DFT results

[r²SCAN+rVV10] one Sc atom on a substrate-free 1T-PtSe2 single layer with an isolated Se vacancy in the upper atomic plane of Se, adsorption minimum, atom coming from beneath the sheet (remark: this method missed its lab check): vertical displacement from the sheet midplane, upward positive = -1.53 Å
[r²SCAN + a Boltzmann size-effect model] Mg2Rh (space group I4/mmm), (111) top surface, current in that plane and perpendicular to [1-10], single crystal with fully diffuse surfaces (remark: not checked against measurements; its bulk resistivity comes from a calculation that missed its lab check): 295 K resistivity of a 5 nm-thick film = 13.4 micro-ohm cm, 295 K resistivity of a 10 nm-thick film = 9.30 micro-ohm cm, 295 K resistivity of a 20 nm-thick film = 7.08 micro-ohm cm
[scalar-relativistic r²SCAN] isolated neutral Cd–Ta diatomic system, lowest electronic state identified: ΔE from the lowest to the next-lowest electronic configuration found at R = 1 Å = 0.27 eV, ΔE from the lowest to the next-lowest electronic configuration found at R = 1.1 Å = 0.57 eV, ΔE from the lowest to the next-lowest electronic configuration found at R = 1.2 Å = 0.88 eV, ΔE from the lowest to the next-lowest electronic configuration found at R = 1.8 Å = 0.71 eV, ΔE from the lowest to the next-lowest electronic configuration found at R = 2 Å = 0.46 eV, ΔE from the lowest to the next-lowest electronic configuration found at R = 2.2 Å = 0.14 eV
[r²SCAN-D4//ωB97X-D3(BJ)] gas-phase dissociation GaMe2(SiMe3) → GaMe2 + SiMe3 (remark: not checked against measurements): energy required to break the bond at T = 0 K = 2.74 eV
[r²SCAN+rVV10//rev-vdW-DF2] splitting of chemisorbed SiBrCl into adsorbed SiBr and a chlorine adatom on Si-terminated C54-type TiSi2(111) (remark: the same calculation in rev-vdW-DF2 missed its lab check; the saddle has no imaginary mode on a rigid slab; the surface itself rearranges): E_TS − E_IS, with the adsorbed reactant as initial state = 0.62 eV
[RPBE//r²SCAN+rVV10] fluorinated monoclinic ZrO2(-111), with 18.0 F per nm², ligand transfer F* + SiCl4 → Cl* + SiFCl3, which hands Cl to a top Zr atom (originally bonded to 5 F and 3 O), 1.33 nm² cell (remark: not checked against measurements; includes a rearrangement after desorption; the starting site has a lower form; the surface is metastable, as it has a lower form): product desorption energy = -1.54 eV
[hybrid DFT (HSE06)] Σ21 (111) twist grain boundary in diamond-cubic Ge (remark: not checked against measurements): separation energy = 1.98 J/m^2
[DFT (r2SCAN)] monoclinic InGaZnO4 (IGZO) (space group P2/m, #10), Ir atom occupying a Ga lattice site, Ga and Zn ordered in rows, charge +2, atom: Ga with 5 O at 1.86 to 2.39 Å, 3.2 Å from the defect: ground-state q_Bader(Ga) = 1.90 e, defect-induced change in the Bader charge on gallium = -0.03 e